Q: What does PBEsol give for a (010)-oriented K₂CuNbSe₄ surface (space group No. 70) (film thickness 13.4 Å)?
A: The surface energy is 0.22 J/m2.

Task: estimate the PBEsol result for the (100) surface of IrB2 (space group Pmmn) (4.7 Å film).
Answer: surface energy 2.31 J/m2

Q: What does EAM (force field) give for the (11-20) surface of Co4NiCu (space group P3m1) (7.4 Å film)?
A: The surface energy is 2.13 J/m2.

Task: estimate the r2SCAN result for a (100)-oriented V₃Rh₇ surface (space group No. 12) (film thickness 13.3 Å).
Answer: surface energy 2.65 J/m2

Task: estimate the HSE06 result for a (100)-oriented Au₂Cu₂SnBi surface (space group No. 107) (film thickness 6.3 Å) (remark: doubtful: it includes the strain energy of another functional's geometry).
Answer: surface energy 0.75 J/m2

Task: estimate the MACE-MPA-0 (machine-learned potential) result for a (100)-oriented PdAg₂ surface (space group No. 62) (film thickness 11.5 Å).
Answer: surface energy 1.02 J/m2

Task: estimate the rMS-RPBEl result for a (111)-oriented pyrite-type PtO₂ surface (film thickness 8.5 Å) (remark: doubtful: it includes the strain energy of another functional's geometry).
Answer: surface energy 1.12 J/m2

Task: estimate the MACE-MPA-0 (machine-learned potential) result for a (11-20)-oriented RbLi₂AcBi₂ surface (space group No. 164) (film thickness 9.8 Å).
Answer: surface energy 0.46 J/m2

Q: What does HSE06 give for a (100)-oriented BaCoNiP₂ surface (space group No. 119) (film thickness 7.6 Å) (remark: doubtful: it includes the strain energy of another functional's geometry)?
A: The surface energy is 0.71 J/m2.

Task: estimate the SevenNet-0 (machine-learned potential) result for a (110)-oriented TiVFeCo surface (space group No. 216) (film thickness 4.1 Å).
Answer: surface energy 1.82 J/m2

Q: What does TM give for the (100) surface of WRu3 (space group I4/mmm) (9.5 Å film) (remark: doubtful: it includes the strain energy of another functional's geometry)?
A: The surface energy is 3.71 J/m2.

Q: What does HSE06 give for a (100)-oriented VW₈ surface (space group No. 139) (film thickness 9.4 Å) (remark: doubtful: it includes the strain energy of another functional's geometry)?
A: The surface energy is 4.53 J/m2.

Q: What does SevenNet-l3i5 (machine-learned potential) give for a (11-20)-oriented TiVC₂ surface (space group No. 194) (film thickness 4.5 Å)?
A: The surface energy is 2.72 J/m2.

Q: What does PET-OMat-S (machine-learned potential) give for the (100) surface of NpAsS (space group P4/nmm) (3.8 Å film)?
A: The surface energy is 0.75 J/m2.

Q: What does PBEsol give for a (101)-oriented Ag₃Cu₂ surface (space group No. 129) (film thickness 5.6 Å)?
A: The surface energy is 1.30 J/m2.

Task: estimate the r²SCAN+SOC result for a (11-20)-oriented ordered Ag₃In₀.₅Al₀.₅ surface (space group No. 148) (film thickness 3.8 Å).
Answer: surface energy 0.97 J/m2

Task: estimate the PBEsol result for the (110) surface of Mn2FeGe (space group F-43m) (4.0 Å film).
Answer: surface energy 2.50 J/m2

Task: estimate the HSE06 result for a (101)-oriented RuIrCu surface (space group No. 129) (film thickness 10.4 Å) (remark: doubtful: it includes the strain energy of another functional's geometry).
Answer: surface energy 2.66 J/m2

Q: What does r2SCAN give for a (11-20)-oriented Ge₃Si₂C surface (space group No. 156) (film thickness 5.5 Å)?
A: The surface energy is 0.62 J/m2.

Task: estimate the LDA result for a (101)-oriented Sc₄ZrAg surface (space group No. 123) (film thickness 9.3 Å) (remark: doubtful: it includes the strain energy of another functional's geometry).
Answer: surface energy 1.57 J/m2

Q: What does r²SCAN+SOC give for a (11-20)-oriented Au₂Cu₂Sn₃Bi surface (space group No. 156) (film thickness 10.7 Å) (remark: doubtful: it includes the strain energy of another functional's geometry)?
A: The surface energy is 0.69 J/m2.

Q: What does HSE06 give for a (110)-oriented RhPt₅ surface (space group No. 123) (film thickness 7.8 Å) (remark: doubtful: it includes the strain energy of another functional's geometry)?
A: The surface energy is 2.08 J/m2.

Task: estimate the MACE-MPA-0 (machine-learned potential) result for a (11-20)-oriented BaPdAgZn surface (space group No. 160) (film thickness 4.5 Å).
Answer: surface energy 0.62 J/m2

Q: What does r²SCAN+rVV10 give for a (100)-oriented Sr₂Ag₂In surface (space group No. 15) (film thickness 10.3 Å) (remark: doubtful: it includes the strain energy of another functional's geometry)?
A: The surface energy is 0.71 J/m2.

Q: What does HSE03 give for the (11-20) surface of Hf3RhS6 (space group R-3) (12.1 Å film) (remark: doubtful: it includes the strain energy of another functional's geometry)?
A: The surface energy is 0.55 J/m2.

Q: What does vdW-DF3-opt1 give for the (0001) surface of Mn (space group P63/mmc) (15.9 Å film)?
A: The surface energy is 3.01 J/m2.

Task: estimate the HSE06 result for the (110) surface of CaMgYZn (space group F-43m) (7.8 Å film) (remark: doubtful: it includes the strain energy of another functional's geometry).
Answer: surface energy 0.85 J/m2

Task: estimate the r²SCAN+SOC result for a (100)-oriented BaZn₂InSn surface (space group No. 129) (film thickness 9.3 Å).
Answer: surface energy 0.73 J/m2

Q: What does r²SCAN+D3(BJ)-ATM give for a (11-20)-oriented Hf₂N₂Se surface (space group No. 194) (film thickness 7.2 Å)?
A: The surface energy is 1.61 J/m2.

Task: estimate the PET-OMat-S (machine-learned potential) result for a (100)-oriented Yb₃Co surface (space group No. 62) (film thickness 14.3 Å).
Answer: surface energy 1.18 J/m2

Task: estimate the PBEsol result for a (100)-oriented CdHg₂S₃ surface (space group No. 44) (film thickness 10.4 Å).
Answer: surface energy 0.31 J/m2

Task: estimate the r²SCAN+rVV10 result for a (10-10)-oriented Mg₆ZnIn₂ surface (space group No. 189) (film thickness 14.0 Å).
Answer: surface energy 0.79 J/m2